Calculated properties

[r2SCAN on r2SCAN+rVV10 geometries] bare TiC(100), surface Ti atom (bonded to 6 C; 2.2 Å below the surface's top heavy atom; one of 13 alike): Bader charge of Ti (ground state) = 1.75 e, Bader charge of Ti (with the core hole, counting its charge) = 1.44 e